DFT results

* CY₃ [Immm]: optB86b-vdW calculated band gap 0.0 eV
* MgRu2O6 [P42/mnm]: r²SCAN net moment 0.0 μB/atom
* ordered Mg₀.₇₅Hg₀.₂₅Te [P4̄3m]: r²SCAN net moment 0.0 μB/atom
* Nb₂CH [P3m1], (101̄2) slab: r²SCAN surface energy 2.3 J/m2
* InO₃Sc [P6₃cm], (101̄0) slab: r²SCAN surface energy 1.0 J/m2
* Al₂GeTe [I4̄2d]: r2SCAN+rVV10, quasi-harmonic to first order mean linear thermal expansion from 300 to 1000 K by r2SCAN 6.7 10⁻⁶/K, thermal pressure coefficient at 300 K by r2SCAN 1.01 MPa/K, mean Grüneisen parameter at 300 K by r2SCAN 0.71, mean linear thermal expansion at 300 K by r2SCAN 5.9 10⁻⁶/K, thermal expansion along a at 300 K by r2SCAN 6.5 10⁻⁶/K, thermal expansion along b at 300 K by r2SCAN 6.5 10⁻⁶/K
* distorted-rutile NbO₂ [I4₁/a]: r²SCAN mean screening shift of O 1s 0.90 eV
* Sr2YSbO6 [P21/c]: r²SCAN lattice thermal conductivity along a at 300 K by the Boltzmann equation in r2SCAN 3.24 W/(m K), lattice thermal conductivity along b at 300 K by the Boltzmann equation in r2SCAN 3.26 W/(m K), lattice thermal conductivity along c at 300 K by the Boltzmann equation in r2SCAN 3.42 W/(m K), free path beyond which half of the heat is carried at 300 K by the Boltzmann equation in r2SCAN 31.9 nm, mean lattice thermal conductivity with one isotope of each element at 300 K by the Boltzmann equation in r2SCAN 3.36 W/(m K), share of the heat-carrying phonons' scattering that is by four-phonon collisions at 300 K by the Boltzmann equation in r2SCAN 9.6 %
* Mn₅O₈ [C2/m]: r2SCAN+U bulk modulus 157 GPa
* InMg₄Ni [P4/mmm]: r²SCAN density 3.84 g/cm³, energy above competing phases 74 meV/atom, cohesive energy 2.37 eV/atom, states at Fermi level 0.39 per eV per atom
* ordered Mg₀.₇₅Zn₀.₂₅Te [P4̄3m], (110) slab: r²SCAN surface energy 0.4 J/m2
* BiIrTe [P2₁3]: Boltzmann equation in r2SCAN share of the lattice thermal conductivity that is tunnelling between modes at 300 K by the Boltzmann equation in r2SCAN 0.49 %, ratio of the best direction's lattice thermal conductivity to the worst's at 300 K by the Boltzmann equation in r2SCAN 1.00, lattice thermal conductivity in its worst direction at 300 K by the Boltzmann equation in r2SCAN 12.17 W/(m K), mean width of the phonons, as a share of their frequency, at 300 K by the Boltzmann equation in r2SCAN 0.27 %, mean lattice thermal conductivity at 300 K by the Boltzmann equation in r2SCAN 12.17 W/(m K)
* AgHgAsO4 [Cmcm]: r²SCAN energy of formation -0.8 eV/atom
* barium tetragermanate-type BaO₉Si₄ [P321]: HSE06 calculated least direct gap 6.47 eV, density 3.97 g/cm³, energy above competing phases 49 meV/atom
* Br₄HoRb [C2/c]: r2SCAN+rVV10 volume 44 Å³/atom
* ordered MgSe₀.₂S₀.₈ [I4/mmm]: AMSET without the carriers' screening of phonons (r2SCAN's bands fitted to HSE06's, with spin-orbit coupling) share of polar phonons in the pure crystal's scattering of electrons at 900 K 99 %, ratio of the best axis's peak power factor with electrons at 900 K by AMSET to the worst axis's at that doping 1.5, peak power factor with electrons at 900 K by AMSET along the best axis 8.9 μW/(cm K²), conductivity with 10¹⁹ electrons per cm³ at 900 K by AMSET 18 S/cm, mobility with 10¹⁹ electrons per cm³ at 900 K by AMSET 11 cm²/(V s)
* V5SiC2 [Immm]: r²SCAN net moment 0.0 μB/atom
* GaO₄Ru [P2₁/c]: harmonic phonons in HSE06 (as a correction to r2SCAN's, with PBEsol+U's Born charges) mean phonon frequency by HSE06 401 cm⁻¹, zero-point energy by HSE06 74.5 meV per atom, lowest phonon among the waves that double the cell (negative if imaginary) by HSE06 103 cm⁻¹, top of the phonon spectrum by HSE06 827 cm⁻¹, root-mean-square displacement of Ga along one axis at 0 K by HSE06 0.0371 Å, mean force constant of Ga by HSE06 225.2 N/m
* Nb₄W₅ [I4/mmm]: r²SCAN ratio of the second-greatest to the greatest of the three principal plasma energies 0.86, share of sunlight that a flat surface absorbs 34 %, transmittance of daylight through a film 200 nm thick 0.00 %, plasmonic quality −ε1/ε2 at 555 nm 0.07, reflectance at 555 nm 56 %, contrast of the reflectance between polarisations at 555 nm 0 points
* chalcopyrite AgInS₂, temperature: 300: PBEsol lattice thermal conductivity along c at 300 K by the Boltzmann equation in PBEsol 1.52 W/(m K)
* 4H-Ag [P63/mmc], (10-12) surface: r²SCAN surface energy 1.0 J/m2; vs lab value: Ag (Fm-3m): mean surface energy 1.14 J/m² (crystal-vapour)
* MgP₂Zn₂ [P3̄m1]: r2SCAN+rVV10 calculated band gap 0.9 eV
* Al₄Fe₃Mn₂ [P3̄m1]: r2SCAN, for the best-conducting or the mean polarisation (remark: above a zero of ε1 at 2.04 eV that is too damped to count) energy of the lowest plasmon for the best-conducting or the mean polarisation 18.05 eV
* In4SnS8 [R3m]: r2SCAN+rVV10 lattice thermal conductivity along a at 300 K by the Boltzmann equation in r2SCAN 3.32 W/(m K), lattice thermal conductivity along b at 300 K by the Boltzmann equation in r2SCAN 3.32 W/(m K), lattice thermal conductivity along c at 300 K by the Boltzmann equation in r2SCAN 3.63 W/(m K), free path beyond which half of the heat is carried at 300 K by the Boltzmann equation in r2SCAN 106.4 nm, mean lattice thermal conductivity with one isotope of each element at 300 K by the Boltzmann equation in r2SCAN 3.43 W/(m K), share of the heat-carrying phonons' scattering that is by four-phonon collisions at 300 K by the Boltzmann equation in r2SCAN 8.2 %
* Hf₂N₂S [Immm]: strained cells' stresses (r2SCAN) longitudinal modulus, as AMSET was given it 239 GPa
* C-type Ho₂O₃: r2SCAN+rVV10 energy of formation -4.0 eV/atom; vs lab value: formation enthalpy -449.5 kcal/mol (body-centred cubic, 298.15 K)
* HfSc₂Se₄ [Cmmm]: r²SCAN width of the hyperbolic range of photon energy 0.00 eV, chroma C* 19, lightness L* 49.4, redness a* -8, yellowness b* -18, least plasma energy over polarisations 3.64 eV
* Ni₂P₃V [Pnma], (031) slab, treated as non-magnetic: r²SCAN surface energy 1.1 J/m2
* Co₄Fe₃Ge₂ [P3̄m1], (112̄0) slab: r²SCAN work function 4.8 eV
* In₂La₄O [I4/mmm]: r²SCAN volume 30 Å³/atom
* C15 Al₂Sc [Fd3̄m]: r²SCAN phonon-limited resistivity at 300 K along the best direction in r2SCAN 16.23 μΩ cm
* O₈Rb₂W [R3̄c]: r2SCANh electronic permittivity 2.51, lowest optical vibration at Γ 16 cm⁻¹, highest vibration at Γ, with the longitudinal shift 957 cm⁻¹